Calculated properties

r2SCAN meta-GGA run on YPtAl5 (space group P4/mmm) finished: formation energy = -0.67 eV atom⁻¹
r2SCAN meta-GGA run on Lu5Tc2O12 (space group C2/m, monoclinic) finished: formation energy = -3.14 eV atom⁻¹
r2SCAN+U run on TiAsO4 (space group Cm, monoclinic) finished: formation energy = -2.27 eV atom⁻¹
r2SCAN+U run on BaMn2V2O8 (space group R-3) finished: formation energy = -2.57 eV atom⁻¹
r2SCAN+rVV10 run on NaLiHg2Cl6 (space group R-3, rhombohedral) finished: formation energy = -1.33 eV atom⁻¹
r2SCAN+rVV10 run on KTlTe5 (space group Cm, monoclinic) finished: formation energy = -0.38 eV atom⁻¹
r2SCAN+rVV10 run on Sr6AsN2Cl3 (space group C2/m, monoclinic) finished: formation energy = -1.79 eV atom⁻¹
r2SCAN meta-GGA run on SrGe2P2 (space group P42mc) finished: formation energy = -0.57 eV atom⁻¹
r2SCAN meta-GGA run on Co4CuAl12 (space group C2/m, monoclinic) finished: formation energy = -0.37 eV atom⁻¹
r2SCAN meta-GGA run on Ba3Mg2In2 (space group Pbcm, orthorhombic) finished: formation energy = -0.37 eV atom⁻¹
r2SCAN meta-GGA run on Sc4Mo2Ga3C3 (space group C2/c, monoclinic) finished: formation energy = -0.64 eV atom⁻¹
r2SCAN+rVV10 run on BeRe2O8 (space group P-3m1, trigonal) finished: formation energy = -1.86 eV atom⁻¹
r2SCAN+rVV10 run on C26H24Br2CuN4O8 (space group P-1, triclinic) finished: formation energy = -0.29 eV atom⁻¹
r2SCAN+rVV10 run on C9H14ClN3O3 (space group P2_1, monoclinic) finished: formation energy = -0.36 eV atom⁻¹
r2SCAN meta-GGA run on KHgAsO4 (space group I-4, tetragonal) finished: formation energy = -1.28 eV atom⁻¹
r2SCAN meta-GGA run on Rh4SnSb (space group Cmcm, orthorhombic) finished: formation energy = -0.34 eV atom⁻¹
r2SCAN meta-GGA run on LiAg2Cl4 (space group Imma, orthorhombic) finished: formation energy = -0.99 eV atom⁻¹
r2SCAN+U run on YBiCr2O6 (space group R3, rhombohedral) finished: formation energy = -2.50 eV atom⁻¹
r2SCAN meta-GGA run on Ti4CoPd (space group P4/mmm, tetragonal) finished: formation energy = -0.35 eV atom⁻¹
r2SCAN meta-GGA run on CmHTe (space group P-6m2, hexagonal) finished: formation energy = -1.26 eV atom⁻¹
r2SCAN meta-GGA run on RbNbO3 (space group P-1) finished: formation energy = -2.73 eV atom⁻¹
r2SCAN meta-GGA run on LaVO4 (space group I4_1/a, tetragonal) finished: formation energy = -3.27 eV atom⁻¹
r2SCAN+rVV10 run on Li2SrPbBr6 (space group R3) finished: formation energy = -1.70 eV atom⁻¹
r2SCAN+rVV10 run on Rb2BePo2 (space group Ibam, orthorhombic) finished: formation energy = -0.76 eV atom⁻¹
r2SCAN meta-GGA run on ZrWMoO8 (space group R3, rhombohedral) finished: formation energy = -2.60 eV atom⁻¹
r2SCAN meta-GGA run on La5Fe2Cu (space group I4/mcm) finished: formation energy = 0.10 eV atom⁻¹
r2SCAN+U+rVV10 run on Pb2MnSnBr8 (space group P2/m, monoclinic) finished: formation energy = -0.99 eV atom⁻¹
r2SCAN meta-GGA run on BaAgGa2Ge (space group Imm2) finished: formation energy = -0.42 eV atom⁻¹
r2SCAN meta-GGA run on Ag3Zn5 (space group Cmmm, orthorhombic) finished: formation energy = -0.02 eV atom⁻¹
r2SCAN meta-GGA run on Sc4PSe3 (space group I4/mmm, tetragonal) finished: formation energy = -1.83 eV atom⁻¹
r2SCAN meta-GGA run on MnNiRuGa (space group F-43m) finished: formation energy = -0.34 eV atom⁻¹
r2SCAN meta-GGA run on Nb4WMo (space group Cmmm) finished: formation energy = -0.06 eV atom⁻¹